Task: estimate the AM05 result for tetragonal La2RhAl4Ge2 [#139] (remark: doubtful: it includes the strain energy of another functional's geometry).
Answer: E_f -0.75 eV atom⁻¹

Q: What does MACE-MPA-0+D3(BJ) (machine-learned potential) give for triclinic C10H12N4O5S [#1]?
A: The E_f is -0.51 eV atom⁻¹.

Task: estimate the DFT-r2SCAN result for triclinic Pt3Ni2 [#2] (ferromagnetic configuration).
Answer: E_f -0.09 eV atom⁻¹

Task: estimate the DFT-r2SCAN result for AlCu5 [P2/m] (remark: doubtful: it includes the strain energy of another functional's geometry).
Answer: E_f -0.10 eV atom⁻¹

Task: estimate the RPA@PBEsol result for RuSi2 [P4/mmm] (remark: doubtful: it includes the strain energy of another functional's geometry).
Answer: E_f -0.36 eV atom⁻¹
In experiments on RuSi2 (phase not stated), the formation enthalpy is -16 kcal/mol (298 K).

Task: estimate the SevenNet-0 (machine-learned potential) result for rhombohedral NaLi5O6 [#155].
Answer: E_f -1.28 eV atom⁻¹

Q: What does BEEF-vdW give for BaAu4Sb2 [R-3m] (remark: doubtful: it includes the strain energy of another functional's geometry)?
A: The E_f is -0.34 eV atom⁻¹.

Q: What does DFT-PBEsol give for W3Ir [Pm-3n]?
A: The E_f is -0.03 eV atom⁻¹.

Task: estimate the DFT-r2SCAN result for ZrHf2TaSi4 [Pmmm].
Answer: E_f -0.40 eV atom⁻¹

Task: estimate the DFT-PBEsol result for monoclinic Lu3Sc3P2As3Sb [#8].
Answer: E_f -1.38 eV atom⁻¹

Q: What does DFT-r2SCAN give for cubic BaRhSi [#198]?
A: The E_f is -0.75 eV atom⁻¹.

Q: What does TM give for cubic ordered YAs0.75P0.25 [#221]?
A: The E_f is -1.65 eV atom⁻¹.